Calculated properties

formula; case; theory; remark; result
amorphous Si3N4 with 4.3 NH2 and 4.3 NH per nm²; reaction CoCp(CO)2 → Co(C5H5)(CO)* + CO (CoCp(CO)2 = dicarbonyl(cyclopentadienyl)cobalt), 1.16 nm² cell, gas at 10 Pa; transition-state theory on r2SCAN+rVV10; "not checked against measurements; its edge-sharing tetrahedra may be unusually reactive; one patch of a glass that a learned potential made; the slab has a lower form; with estimated vibrations"; "Arrhenius activation energy for desorption of the gaseous product at 250 °C 0.21 eV; log10 A (s⁻¹) for desorption of the gaseous product at 250 °C 14.9; log10 of the desorption rate constant of the gaseous product in s⁻¹ at 250 °C 12.9"
amorphous SiO2 with 4.1 OH per nm²; "reaction [C2H2N3]* + Mo(CO)6 → [C2H2N3]Mo(CO)5* + CO at a full inhibitor layer of 1,2,4-triazole (bound by triazole + OH* → C2H2N3* + H2O; 3.4 per nm²), less one molecule per cell,, 1.45 nm² cell, gas at 10 Pa"; transition-state theory on optB88-vdW//r2SCAN+rVV10; "not checked against measurements; one patch of a glass that a learned potential made; the slab has a lower form; with estimated vibrations"; "Arrhenius activation energy for desorption of the gaseous product at 250 °C 0.32 eV; log10 of the desorption rate constant of the gaseous product in s⁻¹ at 250 °C 10.4"